First-principles data

HSE06 predicts that interstitial Ga in θ-Al2O3 (C2/m) (in the lowest form on its migration path) (remark: a rival form or path lies close; not checked against measurements) has a lowest principal elastic dipole moment at charge +3 and E_F = E_v (positive sign: defect expands the lattice) of 9.8 eV, a middle principal elastic dipole moment at charge +3, Fermi level at VBM (sign convention: positive expands the crystal) of 22.4 eV and a maximum eigenvalue of the elastic dipole tensor P_ij for q = +3 and E_F = E_VBM (positive = expansive) of 24.3 eV.
HSEsol gives the Ge-Mg pair (Ge_Ga–Mg_Ga) in β-Ga₂O₃ (most stable configuration of each charge state) (remark: the supercell may bias an open shell's anisotropy; not checked against measurements) a lowest principal elastic dipole moment at charge +1 and E_F = E_v (positive sign: defect expands the lattice) of -1.4 eV, a middle principal elastic dipole moment at charge +1, Fermi level at VBM (sign convention: positive expands the crystal) of 4.7 eV and a maximum eigenvalue of the elastic dipole tensor P_ij for q = +1 and E_F = E_VBM (positive = expansive) of 7.0 eV.
DD-r2SCAN predicts that the Be-Mg pair (Be_C–Mg_C) in C (Fd3̄m) (most stable configuration of each charge state) has a lowest principal elastic dipole moment at charge -2 and E_F = E_v (positive sign: defect expands the lattice) of 17.0 eV, a middle principal elastic dipole moment at charge -2, Fermi level at VBM (sign convention: positive expands the crystal) of 41.0 eV and a maximum eigenvalue of the elastic dipole tensor P_ij for q = -2 and E_F = E_VBM (positive = expansive) of 41.0 eV.
r²SCAN gives C on O's site next to Nb on Zr's site in monoclinic ZrO2 (P21/c) (in its lowest form at each charge) (remark: not checked against measurements) a lowest principal elastic dipole moment at charge +3 and E_F = E_v (positive sign: defect expands the lattice) of -4.3 eV, a middle principal elastic dipole moment at charge +3, Fermi level at VBM (sign convention: positive expands the crystal) of 1.8 eV and a maximum eigenvalue of the elastic dipole tensor P_ij for q = +3 and E_F = E_VBM (positive = expansive) of 7.6 eV.